1. C replacing O, plus added H, near the interface of an amorphous HfO2 layer on amorphous InGaZnO4, 6.7 angstroms inside the InGaZnO4 (amorphous) from interface 1: DFT-HSE06 (remark: one site in one model; the passivant doesn't stay bonded at the defect; its depth differs with its charge; this method missed its lab check) isotropic Ga-69 hyperfine coupling of the atom with the most spin (charge state +4) 2376.5 MHz
2. monoclinic ZrO2, fluorine–fluorine complex (F_O–F_i), charge +1, spin 1/2, on the O site with 3 Zr at a mean 2.09 Å, about C1 symmetry, nucleus: Zr with 6 O at 2.05 to 2.29 Å and 2 F at 2.25 to 2.30 Å, 2.29 Å from the atom with the most spin: DD-PBE0 on HSE06 geometries (remark: the isotropic part is numerically unsure by about 3 MHz; the isotropic part lacks core polarization) isotropic ⁹¹Zr hyperfine coupling a 6.04 MHz
3. polar orthorhombic (Pca21) ZrO2 with Ba on 6.25% of the cation sites and compensating vacancies on 3.12% of the O sites, (001) film at 0% biaxial strain, one quasi-random Zr30Ba2O62 cell, uniform polarization reversal with oxygen crossing the cation planes, through Pbcm: HSE06 on r²SCAN+rVV10 geometries theoretical band gap (at the transition state) 4.89 eV
4. amorphous indium gallium oxide with an atomic In:Ga ratio of 1:2, O atom (bonded to 1 In and 2 Ga; 2.77 Å from the defect) at interstitial H (charge -1; as H on metal; nearest metals Ga at 1.6 Å, In at 1.9 Å, Ga at 2.9 Å, Ga at 3.3 Å and In at 3.6 Å): DFT-r2SCAN (remark: not checked against measurements; a learned potential made the glass; usually not the lowest form at this charge; without the cell's charged background, about 0.2 eV higher per unit of positive charge; with the core hole its sign may differ) initial-state O 1s binding-energy shift (relative to its element's mean in the defect-free film) 0.35 eV, initial-state O 1s binding-energy shift (relative to the same atom without the defect) 0.13 eV